First-principles data

monoclinic MoWTa<sub>2</sub>S<sub>8</sub> (Cm, No. 8) by PBE+D3(BJ) -> density of states within about 0.4 eV of the Fermi level 0.411 states/eV per atom
monoclinic Hf<sub>3</sub>C<sub>2</sub>N (C2/m, No. 12), (010) plane strained biaxially by +1.5% by PBE -> density of states within about 0.4 eV of the Fermi level 0.198 states/eV per atom
RbAgCuBr4 (P42/mmc), -1% biaxial strain in the (100) plane by r2SCAN+D3(BJ) (remark: doubtful) -> density of states within about 0.4 eV of the Fermi level 0.172 states/eV per atom
Nb2WReS8 (P3m1) by PBE+D3(BJ) -> density of states within about 0.4 eV of the Fermi level 0.510 states/eV per atom, spin polarisation near the Fermi level 6.34 %, largest spin moment on one atom 0.448 μB